{"compound": "freestanding (111)-oriented HfO2 thin film 8 cation layers thick, cut from the ferroelectric orthorhombic Pca2_1 phase", "system": "polar c axis, 45 Å² surface cell with 4 H2O adsorbed per face and 1 H⁺ moved from the P+ face to the P− face", "method": "r2SCAN+rVV10", "remark": "not checked against measurements", "mean d(M–O_3c) at the P⁻ surface [Å]": 2.11, "average Bader charge of 3-fold cation-coordinated oxygen at the negatively polarized surface [e]": -1.32, "mean d(M–O_4c) at the P⁻ surface [Å]": 2.16, "average Bader charge of 4-fold cation-coordinated oxygen at the negatively polarized surface [e]": -1.33, "mean M–(μ_1-OH) distance on the P− side [Å]": 2.16, "average Bader charge of OH coordinated to 1 cation on the negatively polarized surface [e]": -0.69}
{"compound": "freestanding (001)-oriented Hf0.5Zr0.5O2 thin film 6 cation layers thick, cut from the ferroelectric orthorhombic Pca2_1 phase", "system": "Ps along c, interleaved Hf and Zr atomic layers, each surface carrying 1 H2O and the positive one donating 1 H⁺ to the negative one, counts per 26 Å² cell", "method": "r2SCAN+rVV10", "remark": "not checked against measurements", "mean d(M–O_3c) at the P⁻ surface [Å]": 2.11, "average Bader charge of 3-fold cation-coordinated oxygen at the negatively polarized surface [e]": -1.32, "mean M–(μ_1-OH) distance on the P− side [Å]": 2.05, "average Bader charge of OH coordinated to 1 cation on the negatively polarized surface [e]": -0.69, "average bond length of OH coordinated to 2 cations on the negatively polarized surface [Å]": 2.18, "average Bader charge of OH coordinated to 2 cations on the negatively polarized surface [e]": -0.68}
{"compound": "a free-standing (011) film of 8 cation layers cut from polar orthorhombic (Pca21) ZrO2", "system": "polar axis c, in-plane lattice relaxed, with areas as cut, bare, faces named by its polarization as cut", "method": "r2SCAN+rVV10", "remark": "not checked against measurements; the film left that phase as it relaxed, and what it became depends on the search", "mean d(M–O_3c) at the P⁻ surface [Å]": 2.14, "average Bader charge of 3-fold cation-coordinated oxygen at the negatively polarized surface [e]": -1.32}